Computed values

## hydroxylated (101) surface of α-cristobalite SiO2, 4.9 OH nm⁻², all single silanols, reaction O-Mo(NtBu)2(NMe2)* + H2O → O-Mo(NtBu)2(OH)* + HNMe2 (co-reactant's ligand exchange; following O-H* + Mo(NtBu)2(NMe2)2 → O-Mo(NtBu)2(NMe2)* + HNMe2; the grafted Mo is bonded to one O of the surface), 1.63 nm² surface cell
transition-state theory on r2SCAN+rVV10 results
remark: this method missed its lab check on barriers; the products lie above the transition state
log10 of the gas-surface reaction rate in s⁻¹ per free site at a reactant gas pressure of 1 Torr and 200 °C: 4.3
log10 of the gas-surface reaction rate in s⁻¹ per free site at a reactant gas pressure of 1 Torr and 300 °C: 3.7
log10 of the gas-surface reaction rate in s⁻¹ per free site at a reactant gas pressure of 1 Torr and 400 °C: 3.4
log10 k_ads→TS (k in s⁻¹) at 100 °C: 6.8
log10 k_ads→TS (k in s⁻¹) at 200 °C: 7.9
log10 k_ads→TS (k in s⁻¹) at 300 °C: 8.6

## gaseous HOBr⁺, doublet, cation of: hypobromous acid
ωB97X-D3(BJ) results
internuclear separation R(O–H): 0.985 angstrom
internuclear separation R(O–Br): 1.709 angstrom
angle Br-O-H: 110 degrees

## a single Mn adatom on Ta(110)
DFT (PBEsol) results
remark: the same calculation in r2SCAN+rVV10 missed its lab check on barriers
lowest hopping diffusion barrier: 0.399 eV

## hydroxylated α-Al2O3(0001), with 15.3 bridging OH per nm², Ta atom (bonded to 5 F, and to O of the surface) of intact adsorbed TaF5, coverage 0.73 per nm²
r2SCAN ΔSCF on r2SCAN+rVV10 geometries results
remark: its lab check passed, but had no case like this; its calibration, in a metal, may not carry over; a bond of the surface opens; less sure, as electrons probably drifted into a level that the hole pulls down; less sure for a transition metal in a compound
Ta 4f7/2 core ionization energy (relative to the vacuum level of the surface with no adsorbate, calibrated using one experimental peak): 32.75 eV